Calculated properties

r²SCAN gives Y<sub>2</sub>SnGe (yttrium tin germanide) in C2/m (m/n superlattice, m = 2, n = 2) an electronic DOS in a window of about ±0.4 eV centered on the Fermi energy of 0.483 states/eV per atom.
GGA-PBEsol gives AgInSeS in R-3m (m/n superlattice, m = 2, n = 2) a formation enthalpy of -0.4 eV per atom.
SevenNet-l3i5 (machine-learned potential) gives PrNi2In in Pmma a formation enthalpy of -0.4 eV per atom.
rev-vdW-DF2 predicts that MoAs2 in C2/m (remark: doubtful: it includes the strain energy of another functional's geometry) has a formation enthalpy of -0.2 eV per atom.
r²SCAN predicts that the Ca-Ag compound CaAg<sub>2</sub> in P6/mmm has a reflectance (589 nm) of 62.91 %, an optical constant n at 589 nm of 1.705, a k at 589 nm of 3.327, an optical constant n at 193 nm of 1.173 and a k at 193 nm of 1.435.
SevenNet-l3i5 (machine-learned potential) gives SnGeO<sub>4</sub> in Cmmm a formation enthalpy of -1.6 eV per atom.
r²SCAN predicts that HfTiPd2Ni2Al2 in Pmn21 (2 + 2 superlattice) has a ρ of 8.770 g/cc, a mean nearest-neighbour (NN) spacing of 2.597 Å, an a-axis length of 4.340 Å, a lattice constant b of 8.713 Å, a cell length c of 6.114 Å and an average distance between Hf and its 8 nearest neighbours of 2.702 Å.
r²SCAN predicts that ScCoBC in Pmm2 (m/n superlattice, m = 3, n = 3) has a theoretical VBM–CBM gap of 0.0 eV.
HSE06 predicts that the Ca-La-Zn-Al compound Ca<sub>2</sub>La<sub>2</sub>Zn<sub>2</sub>Al in R-3m (m/n superlattice, m = 2, n = 2) has a theoretical VBM–CBM gap of 0.0 eV.
r²SCAN gives Ga<sub>4</sub>P<sub>2</sub>AsSb in I-4 a hole conductivity effective mass (directional harmonic mean) of 0.201 m_0.
OFR2 gives the Nb-V-Pt compound Nb<sub>2</sub>V<sub>2</sub>Pt in P2/c (m/n superlattice, m = 2, n = 2) an electronic DOS in a window of about ±0.4 eV centered on the Fermi energy of 1.099 states/eV per atom.
HSEsol gives a sheet of Po<sub>3</sub>Bi<sub>2</sub> an electron affinity χ of 4.5 eV.